Computed values

Co$_{2}$Pt, thin film exposing the (001) face, ca. 11 Å thick, outermost cobalt exchanged for iron | DFT (LDA) | average DOS within approximately ±0.2 eV of the Fermi level 1.236 states/eV per atom | maximum local spin moment 2.854 μB
NaBH4 (P42/nmc), (001) surface, 11.6 Å film | TPSS | electron affinity 0.76 eV
RuN2 (Pnnm), (001) surface, 6.7 Å film | WC | surface energy σ 1.88 J m⁻²
ringwoodite (Mg$_{2}$SiO$_{4}$), Pb incorporated on the Mg sublattice, 1 out of 8 | r²SCAN+rVV10+SOC (remark: doubtful: it includes the strain energy of another functional's geometry) | ΔE$_{sub}$ 7.47 eV
(001) GdNbO$_{4}$ surface (I4$_{1}$/a, no. 88), 5.5 Å thick | SevenNet-l3i5 (machine-learned potential) | surface energy σ 0.70 J m⁻²
(100) Pd$_{5}$Zn$_{2}$Si surface (Pbam, no. 55), 10.7 Å thick | DFT (r2SCAN) | mean NN distance 2.465 Å | extent of the slab's atomic coordinates along the surface normal 9.702 Å | shortest interatomic distance 2.352 Å
Cs2ThI4Br2 (I4/mmm) | DFT-PBEsol | ΔH$_{f}$ -1.74 eV/atom
LaIr$_{2}$Ga$_{2}$ (P4/nmm, no. 129), neutral antisite Ir on the La sublattice, 30-site supercell | optPBE-vdW | average DOS within approximately ±0.4 eV of the Fermi level 0.541 states/eV per atom
Hf4Cr2CN5 (P-3m1), neutral C interstitial, 48-atom cell | DFT (r2SCAN) (remark: doubtful) | average DOS within approximately ±0.4 eV of the Fermi level 0.253 states/eV per atom | spin polarization ratio near the Fermi energy -26.44 % | total magnetic moment per cell 14.11 μB | maximum local spin moment 2.557 μB
Ta$_{5}$W$_{4}$Pd (P4/mmm, no. 123), neutral antisite Ta on the W sublattice (8-fold site), 40-atom supercell, referenced to the pure elements | DFT (r2SCAN) | formation energy 0.13 eV
Hf$_{2}$S$_{3}$Se, Te incorporated on the Se sublattice in a sheet, 1 out of 6 | DFT (r2SCAN) | ionization energy 6.29 eV
Au$_{6}$InSb (Pmm2, no. 25) | HSE03 | average DOS within approximately ±0.4 eV of the Fermi level 0.239 states/eV per atom
ZnTe, Re incorporated on the Zn sublattice, 1 out of 16 | MACE-MPA-0 (machine-learned potential) | ΔE$_{sub}$ 4.05 eV
(11$\bar{2}$0) MgZn$_{3}$SSe$_{3}$ surface (P3m1, no. 156), 7.9 Å thick | hybrid DFT (HSE06) | surface energy σ 0.33 J m⁻²
ScCoCuIn (F$\bar{4}$3m, no. 216), neutral antisite Co on the In sublattice, 32-atom supercell, referenced to the pure elements | MACE-MPA-0 (machine-learned potential) | formation energy 0.89 eV
MgCdIr$_{2}$Rh$_{2}$Al$_{2}$ (P$\bar{4}$m2, no. 115) | TASK (remark: doubtful) | average DOS within approximately ±0.4 eV of the Fermi level 0.305 states/eV per atom
ScZr2Zn5 (I4/mmm), (100) surface, 6.6 Å film | DFT (r2SCAN) | average DOS within approximately ±0.2 eV of the Fermi level 0.782 states/eV per atom
La2Y2LuP5 (C2/m) | DFT (r2SCAN) | ΔH$_{f}$ -1.80 eV/atom
Ti$_{2}$Nb, thin film exposing the (001) face, ca. 13 Å thick, outermost titanium exchanged for zirconium | DFT (LDA) | average DOS within approximately ±0.2 eV of the Fermi level 1.371 states/eV per atom
Ca2LaAg2Ge2 (R-3m) | PET-OMat-S (machine-learned potential) (remark: without LO-TO splitting) | ω$_{max}$(Γ) 199 cm-1
LaZnAl$_{2}$Si (I4mm, no. 107), neutral La vacancy, 25-atom supercell, referenced to the pure elements | MACE-MPA-0 (machine-learned potential) | formation energy 3.09 eV
FrAg$_{2}$CuSe$_{2}$ (C2/m, no. 12), neutral antisite Ag on the Cu sublattice, 24-site supercell | r²SCAN+D4 | calculated widest gap in the density of states around E$_{F}$ 1.981 eV | calculated energy gap between occupied and unoccupied states 1.981 eV
Cr2Rh3Zn (P4/mmm), (110) surface, 6.3 Å film | hybrid DFT (HSE06) (remark: doubtful: it includes the strain energy of another functional's geometry) | surface energy σ 1.74 J m⁻²
(100) Pd$_{7}$In surface (I4/mmm, no. 139), 9.8 Å thick | DFT (r2SCAN) | average DOS within approximately ±0.2 eV of the Fermi level 1.197 states/eV per atom